Formula  Space group  Case  Theory  Remark  Result
Mg2LaBiO6  R3, no. 146  R3 chemical order, 62% hetero-pairs  HSE12s  doubtful: it includes the strain energy of another functional's geometry  total energy minus that of the R3 configuration in which 100% of pairs are unlike 81.20 meV atom⁻¹
MoPtAu  Cmmm  -  PET-OMat-S (machine-learned potential)  -  volume 16.2 A^3/atom
CrCu2  I4/mmm, no. 139  -  SG4  not the ground state; doubtful  bulk modulus 199 GPa
CuFePb  P4/nmm, no. 129  -  SCAN+rVV10  -  mean density of states in a window of roughly ±0.2 eV centred on EF 0.596 states/eV per atom; spin polarization ratio near the Fermi energy -41.33 %; maximum atom-resolved spin moment 2.861 μB